Relaxed structures from a DFT study of V on Ru's site at the top of the slip by [001] on (110) in RuAl (Pm-3m)

They can include metastable forms and reference structures, such as a clean host or a free molecule. Learned potentials proposed many of the starting structures, and made any amorphous part.

A guest at one site (Al60Ru59V, net moment 1.4 μB), relaxed in r2SCAN with the slip held:
120
Lattice="0 8.4377 0 -8.9495 0 0 -1.4916 0 21.4073" pbc="T T T"
Al -7.46 -0.001 1.017
Al -4.475 0.001 1.015
Al -1.49 0 1.018
Ru -8.948 2.109 1.044
Ru -5.968 2.109 1.041
Ru -2.981 2.109 1.041
Al -7.46 4.22 1.017
Al -4.475 4.218 1.015
Al -1.49 4.219 1.018
Ru -8.95 6.328 1.033
Ru -5.964 6.328 1.035
Ru -2.984 6.328 1.035
Ru -5.966 0 3.117
Ru -2.983 0 3.118
Al -4.475 2.109 3.148
Ru -8.949 4.221 3.121
Ru -5.966 4.219 3.117
Ru -2.983 4.219 3.118
Al -7.456 6.328 3.148
Al -1.494 6.328 3.149
Ru -8.949 8.436 3.121
Al -7.46 2.109 3.158
Al -1.491 2.109 3.158
Al -4.475 6.328 3.154
Al -7.457 0.002 5.226
Al -1.491 0.002 5.226
Al -7.457 4.217 5.226
Al -4.475 4.225 5.222
Al -1.491 4.217 5.226
Al -4.475 8.432 5.222
Ru -8.95 2.109 5.264
Ru -5.956 2.109 5.257
Ru -2.995 2.109 5.258
Ru -8.95 6.328 5.252
Ru -5.971 6.328 5.258
Ru -2.979 6.328 5.259
Ru -5.962 0.004 7.332
Ru -2.986 0.002 7.331
Al -7.441 2.109 7.342
Al -1.51 2.109 7.344
Ru -5.962 4.215 7.332
Ru -2.986 4.216 7.331
Ru -8.949 0.017 7.359
Al -4.475 2.109 7.407
Ru -8.949 4.202 7.359
Al -7.459 6.328 7.376
Al -4.477 6.328 7.367
Al -1.49 6.328 7.377
Al -4.474 0.044 9.306
Al -4.474 4.175 9.306
Al -7.42 4.293 9.298
Al -1.53 4.292 9.298
Al -7.42 8.364 9.298
Al -1.53 8.364 9.298
Ru -6.095 2.109 9.61
Ru -2.857 2.109 9.613
Ru -8.949 6.328 9.604
Ru -5.914 6.328 9.614
Ru -3.036 6.328 9.611
V -8.948 2.109 9.671
Ru -7.448 0.026 11.742
Ru -1.502 0.026 11.742
Ru -7.448 4.193 11.742
Ru -4.473 4.231 11.749
Ru -1.502 4.193 11.742
Ru -4.473 8.426 11.749
Al -8.95 6.328 12.048
Al -5.956 2.109 12.055
Al -2.992 2.109 12.058
Al -5.98 6.328 12.058
Al -2.971 6.328 12.056
Al -8.952 2.109 12.166
Ru -4.476 2.109 14.034
Al -8.949 4.222 13.969
Al -5.962 4.225 13.973
Al -2.986 4.225 13.974
Ru -7.464 6.328 14.027
Ru -4.475 6.328 14.019
Ru -1.487 6.328 14.024
Al -8.949 8.435 13.969
Al -5.962 8.432 13.973
Al -2.986 8.432 13.974
Ru -7.439 2.109 14.059
Ru -1.511 2.109 14.061
Ru -7.458 -0.001 16.095
Ru -4.475 -0.001 16.096
Ru -1.491 0.001 16.094
Ru -7.458 4.22 16.095
Ru -4.475 4.22 16.096
Ru -1.491 4.218 16.094
Al -8.952 6.328 16.137
Al -5.963 6.328 16.13
Al -2.985 6.328 16.131
Al -8.949 2.109 16.15
Al -5.959 2.109 16.157
Al -2.992 2.109 16.156
Al -8.95 -0.001 18.203
Al -5.966 0 18.204
Ru -7.459 2.109 18.249
Ru -1.492 2.109 18.248
Al -8.95 4.219 18.203
Al -5.966 4.219 18.204
Al -2.982 4.22 18.203
Ru -7.457 6.328 18.237
Ru -4.476 6.328 18.237
Ru -1.493 6.328 18.237
Al -2.982 8.436 18.203
Ru -4.474 2.109 18.253
Ru -7.459 0 20.32
Ru -4.474 0 20.32
Al -8.951 2.109 20.349
Ru -7.459 4.219 20.32
Ru -4.474 4.219 20.32
Ru -1.492 4.22 20.32
Al -8.949 6.328 20.339
Al -5.966 6.328 20.339
Al -2.984 6.328 20.339
Ru -1.492 8.436 20.32
Al -5.968 2.109 20.35
Al -2.98 2.109 20.351

A guest at one site (Al60Ru59V, net moment 4.5 μB), relaxed in r2SCAN with the slip held:
120
Lattice="0 8.4377 0 -8.9495 0 0 -1.4916 0 21.4073" pbc="T T T"
Al -4.475 0 0.935
Al -7.476 0 1.006
Al -1.475 0 1.006
Ru -8.949 2.114 1.048
Ru -5.967 2.109 1.035
Ru -2.982 2.11 1.035
Al -7.465 4.219 1.024
Al -4.475 4.219 1.035
Al -1.485 4.219 1.024
Ru -8.949 6.323 1.048
Ru -5.967 6.328 1.035
Ru -2.982 6.328 1.035
Ru -5.911 0 3.041
Ru -3.04 0 3.041
Ru -8.951 0 3.134
Ru -5.996 4.219 3.122
Ru -2.952 4.219 3.123
Al -7.458 2.103 3.166
Al -4.475 2.15 3.164
Al -1.491 2.102 3.166
Ru -8.95 4.219 3.166
Al -7.458 6.335 3.166
Al -4.475 6.288 3.164
Al -1.491 6.335 3.166
Al -7.269 0 5.055
Al -1.681 0 5.053
Al -4.475 0 5.217
Al -4.475 4.219 5.21
Ru -5.968 2.125 5.275
Ru -2.982 2.125 5.274
Al -7.469 4.219 5.253
Al -1.48 4.219 5.254
Ru -5.968 6.313 5.275
Ru -2.982 6.313 5.274
Ru -8.949 1.903 5.455
Ru -8.949 6.535 5.455
V -8.952 0 7.009
Ru -6.036 0 7.33
Ru -2.909 0 7.329
Ru -8.949 4.219 7.349
Al -4.476 2.089 7.395
Ru -5.941 4.219 7.355
Ru -3.009 4.219 7.354
Al -4.476 6.349 7.395
Al -7.384 2.177 7.457
Al -1.566 2.179 7.455
Al -7.384 6.26 7.457
Al -1.566 6.259 7.455
Al -7.486 0 9.299
Al -4.474 0 9.278
Al -1.462 0 9.3
Al -7.446 4.219 9.333
Al -4.474 4.219 9.332
Al -1.502 4.219 9.331
Ru -8.952 2.087 9.598
Ru -5.956 2.097 9.63
Ru -2.993 2.097 9.626
Ru -5.956 6.341 9.63
Ru -2.993 6.341 9.626
Ru -8.952 6.35 9.598
Ru -7.461 0 11.742
Ru -4.473 0 11.735
Ru -1.489 0 11.743
Ru -7.443 4.219 11.773
Ru -4.479 4.219 11.763
Ru -1.5 4.219 11.771
Al -8.949 2.118 12.048
Al -8.949 6.319 12.048
Al -5.965 2.105 12.067
Al -2.987 2.108 12.065
Al -5.965 6.333 12.067
Al -2.987 6.33 12.065
Al -8.948 0 13.97
Al -5.967 0 13.972
Al -2.982 0 13.971
Ru -7.461 2.109 14.025
Ru -4.475 2.107 14.03
Ru -1.49 2.109 14.024
Al -8.947 4.219 13.978
Al -5.964 4.219 13.988
Al -2.985 4.219 13.985
Ru -7.461 6.329 14.025
Ru -4.475 6.33 14.03
Ru -1.49 6.329 14.024
Ru -7.459 0 16.089
Ru -4.475 0 16.089
Ru -1.491 0 16.087
Al -8.949 2.109 16.135
Al -5.968 2.109 16.138
Al -2.982 2.11 16.136
Ru -7.459 4.219 16.097
Ru -4.474 4.219 16.098
Ru -1.49 4.219 16.094
Al -8.949 6.329 16.135
Al -5.968 6.328 16.138
Al -2.982 6.328 16.136
Al -8.955 0 18.19
Al -5.966 0 18.192
Al -2.978 0 18.189
Ru -7.46 2.11 18.241
Ru -4.473 2.11 18.241
Ru -1.491 2.111 18.238
Al -8.949 4.219 18.204
Al -5.967 4.219 18.204
Al -2.983 4.219 18.203
Ru -7.46 6.328 18.241
Ru -4.473 6.328 18.241
Ru -1.491 6.326 18.238
Ru -7.468 0 20.299
Ru -4.465 0 20.298
Ru -1.492 0 20.308
Al -8.955 2.111 20.347
Al -5.966 2.11 20.341
Al -2.977 2.111 20.347
Ru -7.456 4.219 20.323
Ru -4.476 4.219 20.323
Ru -1.492 4.219 20.317
Al -8.955 6.327 20.347
Al -5.966 6.328 20.341
Al -2.977 6.327 20.347

A guest at one site (Al60Ru59V, net moment 4.6 μB), relaxed in r2SCAN with the slip held:
120
Lattice="0 8.4377 0 -8.9495 0 0 -1.4916 0 21.4073" pbc="T T T"
Al -1.485 0.001 1.023
Ru -8.932 2.109 1.013
Ru -5.958 2.109 1.027
Ru -3.01 2.109 0.997
Al -7.467 4.221 1.035
Al -4.473 4.23 1.016
Al -1.485 4.218 1.023
Ru -8.946 6.328 1.043
Ru -5.975 6.328 1.026
Ru -2.977 6.328 1.03
Al -7.467 8.435 1.035
Al -4.473 8.426 1.016
Al -1.517 2.109 3.006
Ru -5.959 0.007 3.115
Ru -2.984 0.012 3.124
Al -7.444 2.109 3.131
Ru -5.959 4.212 3.115
Ru -2.984 4.207 3.124
Al -7.455 6.328 3.149
Al -4.477 6.328 3.123
Al -1.494 6.328 3.147
Ru -8.957 0.044 3.183
Al -4.461 2.109 3.17
Ru -8.957 4.174 3.183
Al -4.471 0.047 5.221
Al -4.471 4.171 5.221
Al -7.403 4.264 5.206
Al -1.559 4.391 5.206
Al -1.559 8.265 5.206
Al -7.403 8.392 5.206
Ru -6.012 2.109 5.269
Ru -2.674 2.109 5.281
Ru -8.926 6.328 5.276
Ru -5.935 6.328 5.265
Ru -3.062 6.328 5.267
V -9.171 2.109 5.412
Ru -8.959 0.129 7.236
Ru -8.959 4.09 7.236
Ru -2.979 0.005 7.34
Ru -5.96 4.224 7.333
Ru -2.979 4.214 7.34
Ru -5.96 8.432 7.333
Al -4.468 2.109 7.373
Al -7.471 6.328 7.377
Al -4.475 6.328 7.418
Al -1.478 6.328 7.374
Al -7.355 2.109 7.475
Al -1.604 2.109 7.633
Al -7.465 4.22 9.286
Al -4.478 4.241 9.311
Al -1.476 4.225 9.31
Al -7.465 8.437 9.286
Al -4.478 8.415 9.311
Al -1.476 8.432 9.31
Ru -8.922 2.109 9.624
Ru -5.934 2.109 9.637
Ru -8.947 6.328 9.603
Ru -5.997 6.328 9.604
Ru -2.958 6.328 9.604
Ru -3.05 2.109 9.667
Ru -7.456 0.002 11.74
Ru -7.456 4.217 11.74
Ru -4.475 0.008 11.754
Ru -4.475 4.211 11.754
Ru -1.492 4.221 11.756
Ru -1.492 8.436 11.756
Al -8.948 6.328 12.049
Al -5.963 6.328 12.048
Al -8.952 2.109 12.063
Al -5.97 2.109 12.07
Al -2.978 2.109 12.087
Al -2.989 6.328 12.051
Al -5.968 0 13.977
Ru -7.461 2.109 14.028
Ru -4.478 2.109 14.035
Ru -1.488 2.109 14.035
Al -8.946 4.222 13.974
Al -5.968 4.219 13.977
Al -2.983 4.221 13.98
Ru -7.457 6.328 14.017
Ru -4.477 6.328 14.022
Ru -1.492 6.328 14.018
Al -8.946 8.435 13.974
Al -2.983 8.436 13.98
Ru -4.475 -0.001 16.096
Al -8.948 2.109 16.136
Al -5.969 2.109 16.135
Al -2.982 2.109 16.136
Ru -7.459 4.22 16.094
Ru -4.475 4.219 16.096
Ru -1.49 4.221 16.093
Al -8.948 6.328 16.128
Al -5.968 6.328 16.132
Al -2.983 6.328 16.129
Ru -7.459 8.437 16.094
Ru -1.49 8.436 16.093
Al -5.968 0 18.203
Al -2.98 0.001 18.203
Ru -7.46 2.109 18.232
Ru -4.474 2.109 18.233
Ru -1.49 2.109 18.235
Al -8.95 4.22 18.203
Al -5.968 4.219 18.203
Al -2.98 4.218 18.203
Ru -7.458 6.328 18.238
Ru -4.474 6.328 18.237
Ru -1.493 6.328 18.231
Al -8.95 8.436 18.203
Ru -4.474 0 20.315
Al -8.944 2.109 20.331
Al -5.975 2.109 20.318
Al -2.979 2.109 20.333
Ru -7.461 4.221 20.321
Ru -4.474 4.219 20.315
Ru -1.49 4.221 20.32
Al -8.957 6.328 20.34
Al -5.964 6.328 20.341
Al -2.977 6.328 20.343
Ru -7.461 8.435 20.321
Ru -1.49 8.436 20.32

A guest at one site (Al60Ru59V, net moment 4.8 μB), relaxed in r2SCAN with the slip held:
120
Lattice="0 8.4377 0 -8.9495 0 0 -1.4916 0 21.4073" pbc="T T T"
Al -7.314 0 0.853
Al -1.636 0 0.859
Al -4.476 0 1.026
Ru -5.963 2.119 1.044
Ru -2.986 2.119 1.045
Al -7.477 4.219 1.037
Al -4.475 4.219 0.976
Al -1.474 4.219 1.037
Ru -5.963 6.319 1.044
Ru -2.986 6.319 1.045
Ru -8.949 1.935 1.189
Ru -8.949 6.503 1.189
V -8.942 0 2.913
Ru -6.108 0 3.113
Ru -2.849 0 3.115
Ru -8.95 4.219 3.126
Ru -5.905 4.219 3.122
Ru -3.044 4.219 3.123
Al -4.475 2.051 3.169
Al -7.385 2.209 3.197
Al -1.564 2.206 3.197
Al -7.385 6.228 3.197
Al -1.564 6.232 3.197
Al -4.475 6.386 3.169
Al -4.476 0 5.2
Ru -8.949 2.074 5.223
Al -7.449 4.219 5.232
Al -1.499 4.219 5.231
Ru -8.949 6.363 5.223
Al -7.443 0 5.283
Al -1.505 0 5.28
Ru -5.958 2.103 5.285
Ru -2.992 2.104 5.286
Al -4.475 4.219 5.261
Ru -5.958 6.334 5.285
Ru -2.992 6.334 5.286
Ru -8.949 4.219 7.332
Ru -8.949 0 7.352
Ru -5.956 0 7.353
Ru -2.993 0 7.352
Al -7.465 2.109 7.38
Al -4.476 2.115 7.403
Al -1.485 2.109 7.379
Ru -5.97 4.219 7.352
Ru -2.978 4.219 7.351
Al -7.465 6.329 7.38
Al -4.476 6.322 7.403
Al -1.485 6.329 7.379
Al -7.456 0 9.311
Al -4.475 0 9.322
Al -1.493 0 9.31
Al -7.464 4.219 9.307
Al -4.474 4.219 9.314
Al -1.486 4.219 9.305
Ru -8.95 2.112 9.612
Ru -5.971 2.111 9.622
Ru -2.979 2.11 9.62
Ru -8.95 6.326 9.612
Ru -5.971 6.327 9.622
Ru -2.979 6.328 9.62
Ru -7.459 0 11.75
Ru -1.492 0 11.749
Ru -7.455 4.219 11.748
Ru -1.49 4.219 11.745
Ru -4.475 0 11.757
Ru -4.477 4.219 11.754
Al -8.949 2.11 12.055
Al -5.966 2.109 12.061
Al -2.984 2.111 12.059
Al -8.949 6.327 12.055
Al -5.966 6.328 12.061
Al -2.984 6.327 12.059
Al -8.953 0 13.963
Al -5.968 0 13.968
Al -2.977 0 13.965
Ru -7.46 2.111 14.027
Ru -4.475 2.11 14.028
Ru -1.491 2.112 14.023
Al -8.948 4.219 13.97
Al -5.966 4.219 13.976
Al -2.983 4.219 13.971
Ru -7.46 6.327 14.027
Ru -4.475 6.327 14.028
Ru -1.491 6.326 14.023
Ru -7.465 0 16.076
Ru -4.469 0 16.074
Ru -1.491 0 16.08
Al -8.955 2.11 16.138
Al -5.966 2.11 16.136
Al -2.978 2.11 16.138
Ru -7.457 4.219 16.094
Ru -4.474 4.219 16.095
Ru -1.492 4.219 16.086
Al -8.955 6.327 16.138
Al -5.966 6.328 16.136
Al -2.978 6.328 16.138
Al -5.965 0 18.133
Al -8.964 0 18.186
Al -2.97 0 18.185
Ru -7.461 2.11 18.239
Ru -4.472 2.111 18.24
Ru -1.492 2.113 18.244
Al -8.961 4.219 18.204
Al -5.966 4.219 18.212
Al -2.971 4.219 18.206
Ru -7.461 6.328 18.239
Ru -4.472 6.327 18.24
Ru -1.492 6.325 18.244
Ru -7.41 0 20.249
Ru -4.522 0 20.251
Ru -1.493 0 20.314
Al -5.966 2.141 20.348
Ru -7.485 4.219 20.313
Ru -4.449 4.219 20.314
Al -5.966 6.296 20.348
Al -8.958 2.106 20.358
Al -2.974 2.107 20.359
Ru -1.491 4.219 20.356
Al -8.958 6.332 20.358
Al -2.974 6.331 20.359

A guest at one site (Al60Ru59V, net moment 4.7 μB), relaxed in r2SCAN with the slip held:
120
Lattice="0 8.4377 0 -8.9495 0 0 -1.4916 0 21.4073" pbc="T T T"
Al -4.475 0.052 1.008
Ru -6.084 2.109 1.048
Ru -2.851 2.109 1.049
Al -4.475 4.167 1.008
Al -7.386 4.31 0.978
Al -1.564 4.317 0.977
Ru -8.948 6.328 1.042
Ru -5.911 6.328 1.037
Ru -3.041 6.328 1.036
Al -7.386 8.346 0.978
Al -1.564 8.339 0.977
V -8.961 2.109 1.269
Ru -8.95 0.181 2.975
Ru -8.95 4.038 2.975
Ru -5.965 4.231 3.118
Ru -2.984 4.231 3.119
Al -7.476 6.328 3.139
Al -1.474 6.328 3.139
Ru -5.965 8.426 3.118
Ru -2.984 8.426 3.119
Al -4.474 2.109 3.152
Al -4.475 6.328 3.197
Al -7.304 2.109 3.317
Al -1.646 2.109 3.326
Al -7.459 0.006 5.217
Al -1.49 0.005 5.218
Al -7.459 4.213 5.217
Al -1.49 4.213 5.218
Al -4.475 4.254 5.225
Ru -8.949 6.328 5.236
Al -4.475 8.402 5.225
Ru -8.948 2.109 5.271
Ru -5.915 2.109 5.336
Ru -3.036 2.109 5.339
Ru -5.993 6.328 5.274
Ru -2.958 6.328 5.274
Ru -2.982 0 7.342
Ru -8.949 4.225 7.334
Ru -5.966 4.22 7.343
Ru -2.982 4.218 7.342
Ru -8.949 8.432 7.334
Ru -5.966 8.437 7.343
Al -7.468 2.109 7.395
Al -1.481 2.109 7.396
Al -7.464 6.328 7.385
Al -4.475 6.328 7.378
Al -1.488 6.328 7.383
Al -4.477 2.109 7.464
Al -7.461 4.221 9.304
Al -4.474 4.222 9.312
Al -1.488 4.221 9.304
Al -7.461 8.435 9.304
Al -4.474 8.435 9.312
Al -1.488 8.436 9.304
Ru -8.948 2.109 9.615
Ru -5.978 2.109 9.628
Ru -2.972 2.109 9.629
Ru -8.952 6.328 9.611
Ru -5.968 6.328 9.614
Ru -2.983 6.328 9.611
Ru -7.457 0.002 11.747
Ru -1.491 0.001 11.745
Ru -7.457 4.217 11.747
Ru -1.491 4.218 11.745
Ru -4.475 0.002 11.753
Ru -4.475 4.217 11.753
Al -8.951 2.109 12.057
Al -5.966 2.109 12.063
Al -2.983 2.109 12.063
Al -8.949 6.328 12.052
Al -5.967 6.328 12.054
Al -2.984 6.328 12.052
Al -8.95 -0.001 13.97
Al -5.967 0 13.973
Al -2.98 -0.001 13.972
Ru -7.461 2.109 14.025
Ru -4.474 2.109 14.026
Ru -1.491 2.109 14.026
Al -8.95 4.219 13.97
Al -5.967 4.219 13.973
Al -2.98 4.219 13.972
Ru -7.459 6.328 14.021
Ru -4.475 6.328 14.021
Ru -1.492 6.328 14.016
Ru -7.46 0 16.088
Ru -4.473 -0.001 16.088
Al -8.95 2.109 16.134
Al -5.967 2.109 16.124
Al -2.982 2.109 16.134
Ru -7.46 4.219 16.088
Ru -4.473 4.22 16.088
Ru -1.491 4.221 16.088
Al -8.956 6.328 16.13
Al -5.967 6.328 16.129
Al -2.977 6.328 16.13
Ru -1.491 8.436 16.088
Al -8.96 0.001 18.206
Al -2.973 0.001 18.205
Ru -7.446 2.109 18.232
Ru -4.488 2.109 18.23
Ru -1.491 2.109 18.227
Al -8.96 4.218 18.206
Al -5.966 4.228 18.189
Al -2.973 4.218 18.205
Ru -7.467 6.328 18.225
Ru -4.467 6.328 18.224
Ru -1.492 6.328 18.236
Al -5.966 8.428 18.189
Ru -7.451 0.006 20.3
Ru -4.482 0.006 20.301
Al -8.946 2.109 20.302
Al -2.987 2.109 20.296
Ru -7.451 4.213 20.3
Ru -4.482 4.212 20.301
Al -8.947 6.328 20.338
Al -5.966 6.328 20.307
Al -2.986 6.328 20.337
Ru -1.492 0.032 20.363
Al -5.964 2.109 20.374
Ru -1.492 4.187 20.363
